compound	space group	functional	net magnetic moment μ [μ_B/atom]
PdCr2Ta4Se12	C2/m	r2SCAN+rVV10	0.33
KLiMn2F6	R3	r2SCAN+U	0.00
HfNi4Rh	F-43m	DFT-r2SCAN	0.31
Ba4UPu3O12	P-1	r2SCAN+U	0.70
Rb3Cu2NiBr8	P21/m	r2SCAN+U+rVV10	0.07
Na6MnI2Br6	Fm-3m	r2SCAN+U+rVV10	0.00
VMnIr6	P-6m2	DFT-r2SCAN	0.00
Rb5Fe3O6	I-42d	r2SCAN+U	0.21